{"compound": "clean Cu(111) surface", "system": "reaction HfCl4 → HfCl3* + Cl* at a full inhibitor layer of methanesulfonic acid (bound by MeSO3H → CH3SO3* + ½ H2; 5.4 per nm²), cell footprint 1.48 nm², gas pressure set to 10 Pa", "method": "transition-state theory on rev-vdW-DF2//r2SCAN+rVV10", "remark": "not checked against measurements; an inhibitor lifts off the surface, over an unknown barrier; from a constrained structure, not a true saddle; includes a rearrangement of the surface; the inhibitors move aside, over an unknown barrier; the reference layer relaxed to a lower form; the top may be a constrained point on the way into the layer; with estimated vibrations", "Arrhenius activation energy of the reaction from the adsorbed state (250 °C) [eV]": 0.42, "log10 of the rate constant of the reaction from the adsorbed state in s⁻¹ (250 °C)": 9.5, "log10 of the reverse rate constant in s⁻¹ (250 °C)": 0.7, "log10 of the reaction probability per collision (250 °C)": -0.1}
{"compound": "aqueous-phase scission of the indium–arsenic bond in In(OH)₂(H₂O)-AsH₂ (a molecular model for InAs) by HBr", "system": "explicit solvation by 3 extra waters, 1 molar etchant in preassociated form, bond from metal to entering group formed first", "method": "LC-ωPBE-D3(BJ)/SMD//B3LYP-D4", "remark": "this method missed its lab check; the metal has fewer neighbors than in many solids, so may react far more easily than its film; the metal may hold too few waters; ωB97M-V's barriers on metals are below measured ones", "Gibbs energy barrier at 25 °C (largest rise from the reactants or any minimum reached first) [kJ/mol]": 86.9, "log10 of the Eyring rate per bond in s⁻¹ (25 °C, 1 mol/L of preassociated etchant)": -2.4}
{"compound": "gaseous MoCl(NCMe)⁻", "system": "quintet, anion of: (acetonitrile)chloromolybdenum", "method": "ωB97M-V//ωB97X-D3(BJ)", "remark": "spin-contaminated", "electronic energy of the septet relative to the quintet [eV]": 0.45}
{"compound": "amorphous In-Ga oxide (In:Ga = 1:5)", "system": "Ga atom (bonded to 4 O at 1.82 to 1.87 Å) (the higher in coupling of 2 such), defect-free, quenched sample 2", "method": "LAK on r2SCAN geometries", "remark": "such values missed their lab check; a learned potential made the glass", "quadrupole coupling C_Q of ⁷¹Ga [MHz]": 21.3}
{"compound": "gaseous WCl5(C2H4)", "system": "name: pentachloro(ethylene)tungsten", "method": "ωB97X-D3(BJ)", "highest Hirshfeld spin population on one Cl atom": 0.09, "Hirshfeld spin population on the ethylene ligand": 0.03}
{"compound": "AbC BaC structure of the antiparallel (AP) bilayer with PtSe₂ above HfSe₂", "system": "bottom-up stacking notation, uppercase anions, strained into a commensurate 1×1 cell", "method": "r2SCAN+rVV10", "remark": "not checked against measurements", "calculated band gap [eV]": 0.76}
{"compound": "single Ru adatom at an A step (with a square microfacet), with Ta in every third site of its edge, of Ru(0001)", "method": "PBEsol", "remark": "the same calculation in r2SCAN+rVV10 missed its lab check on metal adatoms; the added element's arrangement is assumed", "adsorption energy at the step's foot, from the free atom (negative if bound) [eV]": -7.455}
{"compound": "diffusion of the Ni self-interstitial along the (101) twin boundary in MnP-type NiSi", "method": "RPBE", "remark": "not checked against measurements; a path might leave an antisite behind", "migration barrier (along [-101]) [eV]": 1.74, "migration barrier in the easiest direction minus the bulk's [eV]": -1.68, "migration barrier in the easiest direction minus the bulk's, plus the segregation energy [eV]": -3.06}
{"compound": "aqueous ligand substitution [MoO₂(OH)₂(H₂O)] + C₂H₆O₂ → [MoO₂(C₂H₅O₂)(OH)(H₂O)] + H₂O", "system": "ligand, in any protonation state: ethylene glycol", "method": "PBE0-D3(BJ)/SMD//B3LYP-D4 with 12 explicit outer waters", "remark": "not checked against measurements, and ωB97M-V/SMD's mean absolute error on binding constants is 1.8 log units", "log10 of the equilibrium constant at 25 °C": 4.9}
{"compound": "monoclinic HfO2", "space_group": "P21/c", "system": "N on O's site, threefold O site, charge -1, no free-carrier scattering, 1e20 defects/cm³, axes a < b < c", "method": "HSE06 (partly with r2SCAN force constants) + T-matrix and Boltzmann transport", "remark": "the same calculation in r2SCAN missed its lab check on dopants that give free carriers; the defect's scattering is probably a little low; the host's anharmonic force constants fit less well than usual", "lattice thermal conductivity at 300 K (along a) [W/(m K)]": 13.0, "lattice thermal conductivity at 300 K (along b) [W/(m K)]": 13.9, "lattice thermal conductivity at 300 K (perpendicular to a and b) [W/(m K)]": 11.1}
{"compound": "Cl₂/W(110), clean surface", "system": "coverage 0.88 per nm², reacted: split into 2 × Cl (on W), 1 Cl-Cl bond opened", "method": "r2SCAN+rVV10", "shortest bond from adsorbate Cl to surface W [Å]": 2.48}
{"compound": "rutile SnO2", "space_group": "P42/mnm", "system": "interstitial Ni", "method": "r2SCAN", "remark": "a lower state may be missing", "unpaired electrons (charge +3)": 1, "unpaired electrons (charge +2)": 2, "local moment on the Ni atom (charge +3, in its PAW sphere) [μB]": 0.83, "local moment on the Ni atom (charge +2, in its PAW sphere) [μB]": 1.59}
{"compound": "gas-phase reaction SiFI3 → SiFI + I2", "method": "ωB97M-V//PBE0-D3(BJ) in PySCF", "remark": "not checked against measurements", "reaction enthalpy at 298 K [kJ/mol]": 276.6}
{"compound": "clean Co(0001) surface", "system": "(cyclopentadienyl)trimethoxohafnium adsorbed, surface cell area 0.84 nm²", "method": "RPBE//r2SCAN+rVV10", "remark": "not checked against measurements; crowded by its periodic images", "molecular adsorption energy (negative if bound) [eV]": 0.82}
{"compound": "4H-SiC", "space_group": "P63mc", "system": "interstitial O, net spin 1 μB at charge +1 and 0 μB at charge 0, in a metastable form at charge 0", "method": "HSE06", "remark": "from an extrapolated curve; such values missed their lab check", "relaxation energy (charge +1, from the geometry of charge 0) [eV]": 1.21, "Huang Rhys factor (charge +1, from the geometry of charge 0)": 27}
{"compound": "amorphous In-Ga-Zn-O (In:Ga:Zn = 2:1:2)", "system": "In atom (bonded to 5 O; 2.50 Å from the defect) at an O vacancy holding one H (charge +1; as H on metal; the missing O was bonded to 3 In and 1 Ga; nearest metals Ga at 1.8 Å, In at 2.4 Å, In at 2.5 Å, In at 2.5 Å and Ga at 3.6 Å)", "method": "r2SCAN", "remark": "not checked against measurements; a learned potential made the glass; without the cell's charged background, about 0.2 eV higher per unit of positive charge; with the core hole its sign may differ", "initial-state In 1s binding-energy shift (relative to its element's mean in the defect-free film) [eV]": 0.36, "initial-state In 1s binding-energy shift (relative to the same atom without the defect) [eV]": 0.09}
{"compound": "IrSi", "space_group": "Pnma", "system": "interstitial N, most stable site, N next to 1 Si and 3 Ir, N taken from N2 gas", "method": "RPBE on rescaled r2SCAN geometries", "remark": "not checked against measurements", "solution energy (without zero-point energy) [eV]": 2.11, "solution energy (with zero-point energy from r2SCAN) [eV]": 2.16}
{"compound": "RuAl (CsCl structure) Σ3 (112)[11̄0] STGB containing Cl substituted for Al", "system": "solute concentration per unit boundary area: 2.29 nm⁻²", "method": "r2SCAN + Landauer transport", "remark": "this method missed its lab check on pure metals' clean boundaries; may not be converged", "specific resistance added to the clean boundary's [fΩ m²]": 0.338, "specific resistance [fΩ m²]": 0.993, "mean electron reflection probability [%]": 57.6, "Landauer conductance per area [×10¹⁵ S/m²]": 0.5799}
{"compound": "Cu2O(100) with 5.6 bridging OH per nm² (a model of copper's native oxide)", "system": "reaction O-[C3H9Si]* + HfCl4 → O-HfCl3* + [C3H9Si]Cl at a full inhibitor layer of (dimethylamino)trimethylsilane (bound by SiMe3(NMe2) + H* → SiC3H9* + C2H7N; 2.8 per nm²), less one molecule per cell,, 1.43 nm² cell, gas at 10 Pa", "method": "transition-state theory on HSE06-D3(BJ)//r2SCAN+rVV10", "remark": "not checked against measurements; with estimated vibrations", "log10 of the net rate per site in s⁻¹, ignoring competing reactions (150 °C)": -14.7, "log10 of the net rate per site in s⁻¹, ignoring competing reactions (250 °C)": -9.4, "log10 of the net rate per site in s⁻¹, ignoring competing reactions (350 °C)": -6.1}
{"compound": "Al₀.₇₅Sc₀.₂₅N (wurtzite), La content 16.7% of cation sites", "system": "(0001) layer biaxially strained by +1%, one Al₂₈Sc₁₂La₈N₄₈ quasirandom cell, no configurational averaging", "method": "r2SCAN+rVV10", "remark": "this method missed its lab check", "optical permittivity perpendicular to c": 5.69, "optical permittivity along c": 5.80}
{"compound": "HfZrO4", "space_group": "P-1", "system": "Ti on Zr's site, an ordered alloy", "method": "HSE06", "remark": "less sure for a partly filled d or f shell; a charge may not be stable; the host's gap may be too narrow; this method missed its lab check", "transition level above valence band (-1/-2) [eV]": 5.25, "transition level below conduction band (-1/-2) [eV]": 0.20}
{"compound": "amorphous In-Ga-Zn-O (In:Ga:Zn = 3:1:1)", "system": "O atom (bonded to 1 In and 3 Zn; 3.16 Å from the defect) at interstitial H (charge -1; as a hydroxyl; nearest metals In at 2.5 Å, Zn at 2.7 Å, In at 2.7 Å, In at 2.8 Å and In at 3.1 Å)", "method": "HSE06 on r2SCAN geometries", "remark": "such values missed their lab check; a learned potential made the glass; it may ionize in a larger cell; metals trap two of the electrons, and in HSE06 such forms are almost never as stable as charge +1; includes a lasting rearrangement of the glass", "quadrupole coupling C_Q of ¹⁷O [MHz]": -3.45}
{"compound": "Pt₃Ta", "space_group": "No. 11", "system": "structure optimized with r2SCAN, axes chosen so that c > b > a", "method": "r2SCAN", "product ρλ of resistivity and mean free path (constant mean free path, from the conductivity's mean over directions) [×10⁻¹⁶ Ω m²]": 27.9}
{"compound": "3C-SiC (F-43m) with Sb on 1.56% of the Si sites (7.6×10²⁰ cm⁻³)", "system": "periodic array of neutral dopants, at the undoped r2SCAN lattice", "method": "r2SCAN", "remark": "not checked against measurements", "mean linear lattice strain if the cell were freed [%]": 0.219, "linear lattice strain per dopant density [Å³]": 2.90, "calculated change in the band gap from the dopants' lattice strain alone [eV]": 0.004}